Calculated properties

formula	symmetry	functional	remark	Fermi velocity averaged over the Fermi surface [10⁵ m/s]
ZrN	P63/mmc	GGA-PBE	doubtful	4.557
InGaNSb	R3m	PBEsol+D3(BJ)	doubtful	4.089